{"compound": "HfTiO4", "space_group": "I-4m2", "system": "(100) surface, 3.9 Å film", "method": "DFT (PBE)", "ionisation energy [eV]": 7.16}
{"compound": "SnPbSTe", "space_group": "Cm", "system": "(010) surface, 4.4 Å film", "method": "WC", "ionisation energy [eV]": 4.75}
{"compound": "AgBaO2(001)", "space_group": "#63", "system": "8.7 Å film", "method": "DFT (PBE)", "ionisation energy [eV]": 4.22}
{"compound": "Ga2SSe", "space_group": "#160", "system": "free-standing 2D crystal, 1 layer", "method": "PBE0@PBE", "remark": "doubtful", "ionisation energy [eV]": 6.80}